Simulation summary

Within rev-vdW-DF2, Ru(chd)(CO)3 adsorbed on Ru(10-15) precovered with 5.9 CO per nm² (1.69 nm² cell, chd: 1,3-cyclohexadiene) is found to have a shortest Ru(adsorbate)–Ru(surface) bond length of 2.71 Å, a shortest C–Ru bond length between adsorbate and surface of 2.01 Å, a shortest O–Ru bond length between adsorbate and surface of 2.21 Å, a maximum Ru-C bond length within the adsorbate of 2.30 Å, a longest C-C bond length in the adsorbate of 1.53 Å and a maximum C-O bond length within the adsorbate of 1.30 Å.